In experiments on InSb (F-43m), the ionisation energy is 4.77 eV. GGA-PBE gives the (11-20) surface of wurtzite InSb in P63mc (11.4 Å film) an E_vac − E_VBM of 4.62 eV.

PBE0 gives a neutral Se-site vacancy (site 1 of 2) in Hg6SSe2Te3 in P3m1 (36-atom cell) a calculated largest eigenvalue gap in the neighborhood of the Fermi level of 0.458 eV and a calculated highest occupied to lowest unoccupied eigenvalue gap of 0.458 eV.